Calculated properties

With r²SCAN+rVV10, we obtain for the reaction Ge-Ge + HCl → Ge-Cl + H-Ge of one molecule with one Ge-Ge bond in a-GeSe (at one 2.58 Å bond picked for a low transition state, with the attacked Ge bonded to 3 Se and 1 Ge, and the leaving Ge to 1 Se and 2 Ge at angles of 93° and 97° to the bond, at the transition state) (remark: a learned potential made the glass; the attacked bond doesn't fully break) an imaginary-mode wavenumber with the rest of the host held rigid of 583 cm-1, a d(Ge_attacked–Ge_leaving) of 2.52 Å, a Ge–Cl_mol distance at the attacked Ge of 3.12 Å, a distance between the Cl of the molecule and the transferred H of 1.72 Å and a distance between the leaving Ge and the transferred H of 1.66 Å.